Computed values

[HSE06] K2NaTiOF5 (space group I4mm): calculated band gap E_g = 6.1 eV